{"formula": "Hf4RhSr23O32", "sg": "Amm2", "xc": "HSE06", "calculated E_gap [eV]": 2.36}
{"formula": "Ta3SeI3Br4", "sg": "P3m1", "xc": "DD-r²SCANH with spin-orbit coupling", "calculated E_gap [eV]": 1.71}
{"formula": "SnBa3O5", "sg": "I4/mcm", "xc": "HSE06", "calculated E_gap [eV]": 2.89}
{"formula": "MgCa17Ba9O27", "sg": "P3m1", "xc": "r²SCAN0", "calculated E_gap [eV]": 4.85}
{"formula": "macedonite (TiPbO3)", "xc": "HSE06", "calculated E_gap [eV]": 2.93}
{"formula": "SnNi8Zn7O16", "sg": "R-3m", "xc": "HSE06", "calculated E_gap [eV]": 1.49}
{"formula": "MoNa3N3", "sg": "Cc", "xc": "r²SCAN", "calculated E_gap [eV]": 1.86}
{"formula": "VCdCuO4", "sg": "Cmcm", "xc": "r²SCANh", "calculated E_gap [eV]": 2.04}
{"formula": "TiSc2O5", "sg": "Cmc21", "xc": "GW (G0W0 from r²SCAN)", "calculated E_gap [eV]": 5.53}
{"formula": "CdHg6", "sg": "P4/mmm", "xc": "r²SCAN", "calculated E_gap [eV]": 0.00}
{"formula": "CdGaAsS", "sg": "R3m", "xc": "HSE06", "calculated E_gap [eV]": 1.46}
{"formula": "Zn2OS", "sg": "I-42d", "xc": "r²SCANh", "calculated E_gap [eV]": 2.44, "experiment": "ZnO0.5S0.5 (alloy): band gap = 2.6 eV (film)"}
{"formula": "HgAu7", "sg": "Fm-3m", "xc": "PBEsol", "calculated E_gap [eV]": 0.00}
{"formula": "dolomite-type SrSn(BO3)2", "sg": "R-3", "xc": "HSE06", "calculated E_gap [eV]": 5.84}
{"formula": "Sr3(AsO4)2", "sg": "R-3m", "xc": "HSE06", "calculated E_gap [eV]": 6.17}
{"formula": "NdKTe4", "sg": "P4/nbm", "xc": "HSE06", "remark": "4f levels left out", "calculated E_gap [eV]": 0.79}